{"compound": "Bi2Sc3Se", "space_group": "C2/m", "method": "r2SCAN", "lattice constant a [Å]": 7.141, "lattice constant b [Å]": 12.34, "lattice constant c [Å]": 7.164}
{"compound": "Co3CrMg2S8", "space_group": "R-3m", "method": "r2SCAN", "remark": "not the ground state", "lattice constant a [Å]": 6.968, "lattice constant c [Å]": 17.14}